[r2SCAN] CaLaPd2 (space group No. 38): mean Ca Bader volume = 14.5 Å3, mean La Bader volume = 23.7 Å3, mean Pd Bader volume = 29.7 Å3
[r²SCAN+rVV10] CaGa2I6 (space group No. 146): ratio of bulk to shear moduli (K/G) = 1.55, compressional wave velocity = 2.14 km s⁻¹, shear wave velocity = 1.26 km s⁻¹, average sound velocity = 1.39 km s⁻¹, characteristic Debye temperature Θ = 122 K, amorphous limit of the lattice thermal conductivity = 0.22 W/m·K
[r2SCAN] ScNiRhPt (space group No. 47): Ni spin moment magnitude (with SOC) = 0.76 μ_B, Rh spin moment magnitude (with SOC) = 0.34 μ_B, Pt spin moment magnitude (with SOC) = 0.15 μ_B, net spin magnetic moment including spin–orbit interaction = 1.05 μB per formula unit
[r2SCAN] Y5ZnS4 (space group No. 87): mean Y Bader volume = 15.7 Å3, mean Zn Bader volume = 30.9 Å3, mean S Bader volume = 27.4 Å3